VNb2TaC4 [R3m], +1.5% uniaxial strain along [0001], other dimensions held | GGA-PBE | average distance from each atom to its closest neighbor 2.202 Å | minimum first-shell distance around V 2.146 Å | longest V–neighbour distance in the first coordination sphere 2.166 Å
AsBi3Se6, two-dimensional crystal, uniaxial Δa/a_0 = +4.8% at fixed transverse dimensions, with a the shortest lattice vector | GGA-PBE | average electron effective mass 0.12 m₀
Ge2Si [I-4m2], +1% biaxial strain in the (001) plane | GFN1-xTB (tight binding) | min. optical phonon freq. at Γ (imag. as negative) 70.72 cm-1
ordered PtP1.75Sb0.25 [R3, No. 146] | DFT-LDA (remark: doubtful: it includes the strain energy of another functional's geometry) | formation enthalpy -0.66 eV/atom
LaVO3 [R-3c], +1.5% shear strain between [11-20] and [1-100] | GGA-PBEsol (remark: doubtful: the cell may not be fully relaxed) | average distance from each atom to its closest neighbor 2.057 Å | minimum first-shell distance around V 1.966 Å | longest V–neighbour distance in the first coordination sphere 1.983 Å
CHf5N4 [R-3m, No. 166], -0.75% (0001) biaxial strain | SevenNet-0 (machine-learned potential) | strain energy 1.506 meV atom⁻¹ | mean in-plane stress σ_∥ (positive = tensile) -2.715 GPa
ordered Zr0.5Ti0.5SSe, two-dimensional crystal, uniaxial strain of +2% parallel to the shortest primitive vector | PET-OMat-S (machine-learned potential) | strain energy 2.878 meV atom⁻¹ | σ_2D (uniaxial, tensile positive) 1.208 N/m
AlNb6Pt [Pm-3, No. 200], at the lattice parameters of Mo6PtAl | GGA-PBE | computed band gap 0.00 eV